Calculated properties

At the r²SCAN level, BaRuF6 in P-1, triclinic shows an energy of formation of -2.92 eV per atom.
According to r²SCAN, CuMgPdO4 in Imma has an energy of formation of -1.26 eV per atom.
According to r²SCAN+rVV10, C4H12CuN10O2 in P2_1/c, monoclinic has an energy of formation of -0.20 eV per atom.
According to r²SCAN, Sc12AgIn3 in P4/mmm, tetragonal has an energy of formation of -0.28 eV per atom.
At the r²SCAN level, Y2Pt2Ga in Immm shows an energy of formation of -1.19 eV per atom.
At the r²SCAN+U level, NaLi2UCl6 in R3 shows an energy of formation of -2.12 eV per atom.
At the r²SCAN level, GdSc(BO3)2 in R-3, rhombohedral shows an energy of formation of -3.28 eV per atom.
According to r²SCAN+U, K2BaPu2O7 in I4/mmm, tetragonal has an energy of formation of -2.84 eV per atom.
At the r²SCAN+rVV10 level, K2HgSiS4 in C2, monoclinic shows an energy of formation of -1.02 eV per atom.
According to r²SCAN, AgHfO(PO4) in C2/c, monoclinic has an energy of formation of -2.54 eV per atom.
At the r²SCAN level, Sr2NpN3 in Cmc2_1, orthorhombic shows an energy of formation of -1.25 eV per atom.
According to r²SCAN+rVV10, NiMn2Te2 in Ibam, orthorhombic has an energy of formation of -0.36 eV per atom.
According to r²SCAN+rVV10, Rb2Y2ZrSe6 in C2/m, monoclinic has an energy of formation of -1.91 eV per atom.
At the r²SCAN level, Sc2Mo4Zn3C3 in C2/c, monoclinic shows an energy of formation of -0.36 eV per atom.
According to r²SCAN+rVV10, C8H8CuN6O4 in P2_1/c, monoclinic has an energy of formation of -0.09 eV per atom.
According to r²SCAN, CuHg2AlS4 in I-4, tetragonal has an energy of formation of -0.59 eV per atom.
At the r²SCAN level, Ca2Ni12Si7 in P-6 shows an energy of formation of -0.57 eV per atom.
According to r²SCAN, FeNi2Rh3 in Cmmm, orthorhombic has an energy of formation of -0.03 eV per atom.
According to r²SCAN+rVV10, CsHgGa2Br8 in R-3 has an energy of formation of -1.03 eV per atom.
According to r²SCAN, La3Ag9Au2 in Immm, orthorhombic has an energy of formation of -0.30 eV per atom.
According to r²SCAN+rVV10, Rb2AgCuBr4Cl2 in I4/mmm has an energy of formation of -1.17 eV per atom.
At the r²SCAN+U+rVV10 level, CsMnBr2Cl in P4/mmm, tetragonal shows an energy of formation of -1.73 eV per atom.
According to r²SCAN, HfMoNi6 in P-6m2, hexagonal has an energy of formation of -0.24 eV per atom.
According to r²SCAN+rVV10, C16H14BaO8 in C2/c, monoclinic has an energy of formation of -0.58 eV per atom.
According to r²SCAN+U, AgBiCo2F8 in Cmmm, orthorhombic has an energy of formation of -2.17 eV per atom.
At the r²SCAN+rVV10 level, Zn2PaBr8 in C2/m shows an energy of formation of -1.26 eV per atom.
At the r²SCAN level, La9In5S21 in R3 shows an energy of formation of -1.90 eV per atom.
According to r²SCAN+rVV10, C36H42Cr in C2, monoclinic has an energy of formation of -0.01 eV per atom.
At the r²SCAN level, SrPb2CdF8 in Pmmm shows an energy of formation of -2.95 eV per atom.
According to r²SCAN, NaCa2AsO in P4/mmm, tetragonal has an energy of formation of -1.87 eV per atom.
At the r²SCAN level, Pr2Mo2C3 in P2_1/c, monoclinic shows an energy of formation of -0.27 eV per atom.
Experiment gives EuSe (Fm-3m) a formation enthalpy of -392.5 kJ/mol. According to r²SCAN+rVV10, CsCl-type EuSe has an energy of formation of -2.07 eV per atom.